Computed values

zincblende boron nitride, B-site vacancy, charge -2, spin 1/2, about C3v symmetry, nucleus: B with 4 N at 1.47 to 1.60 Å, 3.06 Å from the atom with the most spin, mean of 6 alike by HSE06 (remark: in a test radical the isotropic part was over 25% off the all-electron value) -> isotropic hyperfine parameter a for ¹¹B -2.12 MHz, axial part b of the boron-11 hyperfine tensor (where A∥ = a + 2b) 0.68 MHz
Si (silicon), B–vacancy pair, charge 0, spin 1/2, about Cs symmetry, nucleus: B with 3 Si at 2.03 to 2.04 Å, part of the defect, 4.37 Å from the atom with the most spin by r2SCAN on HSE06 geometries (remark: in a test radical the isotropic part was over 25% off the all-electron value) -> isotropic hyperfine parameter a for ¹¹B 1.39 MHz, axial part b of the boron-11 hyperfine tensor (where A∥ = a + 2b) 0.86 MHz
α-quartz SiO2 (P3221), B on Si's site next to C on Si's site, charge 0, spin 1/2, about C1 symmetry, nucleus: B with 3 O at 1.36 to 1.37 Å, part of the defect, 3.97 Å from the atom with the most spin by r2SCAN on HSE06 geometries (remark: in a test radical the isotropic part was over 25% off the all-electron value) -> isotropic hyperfine parameter a for ¹¹B 0.01 MHz, axial part b of the boron-11 hyperfine tensor (where A∥ = a + 2b) 0.36 MHz
beta-Si3N4 (P63/m), B on Si's site next to B on Si's site, charge -1, spin 1/2, about Cs symmetry, nucleus: B with 4 N at 1.56 to 1.73 Å, part of the defect, 1.73 Å from the atom with the most spin by r2SCAN on HSE06 geometries (remark: in a test radical the isotropic part was over 25% off the all-electron value) -> isotropic hyperfine parameter a for ¹¹B -19.1 MHz, axial part b of the boron-11 hyperfine tensor (where A∥ = a + 2b) 1.62 MHz
4H-silicon carbide, defect pair of B substituting for Si and a native C interstitial, 4H polytype, charge 0, spin 1/2, on the hexagonal site of Si, about Cs symmetry, nucleus: B with 3 C at 1.46 to 1.58 Å, part of the defect, 1.46 Å from the atom with the most spin by HSE06 (remark: in a test radical the isotropic part was over 25% off the all-electron value) -> isotropic hyperfine parameter a for ¹¹B -24.6 MHz, axial part b of the boron-11 hyperfine tensor (where A∥ = a + 2b) -1.63 MHz
sinoite (disilicon dinitride oxide), B substituting for Si, charge +1, spin 1, about C1 symmetry, nucleus: B with 1 O at 1.42 Å and 3 N at 1.53 to 1.65 Å, part of the defect, 1.63 Å from the atom with the most spin by PBEsol on HSE06 geometries -> isotropic hyperfine parameter a for ¹¹B -10.4 MHz, axial part b of the boron-11 hyperfine tensor (where A∥ = a + 2b) 0.44 MHz, ¹¹B quadrupolar coupling constant C$_Q$ -0.69 MHz, N↑ − N↓ in the atom's Voronoi cell -0.014 electrons